Calculated properties

Crystal	Space group	System	Theory	Result
AlN	P63/mmc	+1.5% [11-20] uniaxial strain	MEAM (force field)	lowest q = 0 optical phonon frequency ν_opt (minus sign if imaginary) 120.4 cm⁻¹
SiP2O7	P63/m	initial space group P63/m	DFT (PBEsol)	E_f -2.4 eV atom⁻¹